Compound  System  Functional  Remark  log10 VP (Pa, -75 °C)  log10 VP (Pa, -25 °C)  log10 VP (Pa, 25 °C)  Equilibrium sublimation temperature at p = 1 Torr [K]
solid Ga(BH4)(Me)2  molecular crystal, space group P212121, 4 formula units per primitive cell  rev-vdW-DF2  this method missed its lab check on differences between like compounds; melting and decomposition are ignored; this method overstates metal-organics' vapor pressures, on average over tenfold; this functional's sublimation energies depend on the pseudopotentials  -0.7  2.4  4.5  242